Simulation summary

Sn3SiGe2O12 [P2, monoclinic] / rigid-ion Morse (force field) / highest zone-centre vibration of the computed cell 1010 cm⁻¹
SnSb2Se2Te2 [R3m, rhombohedral] / r2SCAN+rVV10 / calculated smallest direct gap 0.193 eV
W2S3O3 [Fmmm, orthorhombic] / PBEsol (remark: doubtful: the cell and its end members may not have kept one structure) / energy of mixing from WO3 and WS3 in the Pm-3m structure 67.03 meV/atom
CoNi4Si5 [Cmmm, orthorhombic] / LDA (remark: doubtful: it includes the strain energy of another functional's geometry) / energy of formation -0.4 eV/atom
MnFeNi(11-20) surface [P3m1, trigonal], 6.1 Å thick layer / PBE (remark: doubtful) / density of states within about 0.2 eV of the Fermi level 1.596 states/eV per atom
IrBi2 [P2_1/c, monoclinic] / PBEsol / volume 25 Å³/atom
Ga5As4Sb [Cm, monoclinic] / r2SCAN / lattice constant a 13.50 Å / lattice constant b 4.079 Å / lattice constant c 9.975 Å
CaCdC2O6 [R-3, rhombohedral] / PBEsol / calculated widest gap near the Fermi level 3.542 eV / calculated gap between filled and empty levels 3.542 eV